First-principles data

RuNi2Cu2Al5, (110) film, about 8 Å thick (on the ordered crystal's own axes) by PBEsol => E_vac − E_F 4.80 eV
(100)-oriented YIrSi3 surface [I4mm, #107], 8.3 Å film by r²SCAN => E_vac − E_F 4.29 eV
(11-20)-oriented PdAuNiSn2 surface [P3m1, #156], 6.5 Å film by r²SCAN => E_vac − E_F 4.54 eV
Fe4Ni5, (100) film, about 11 Å thick ({110} on the underlying cubic axes) by HSE06 (remark: doubtful: the run may have ended in a false, metastable or unconverged electronic or spin state) => E_vac − E_F 4.08 eV
TaMo3S4Se4, sheet by r²SCAN (remark: doubtful) => E_vac − E_F 5.60 eV
(010)-oriented Hf2CuGe2 surface [C2/m, #12], 7.6 Å film by HSE06 => E_vac − E_F 4.31 eV
(10-11)-oriented In8GaSn6 surface [R-3, #148], 13.6 Å film by LDA => E_vac − E_F 4.05 eV
Ba6Au2Al [Fmmm], (100) surface, 11.4 Å film by LDA => E_vac − E_F 1.45 eV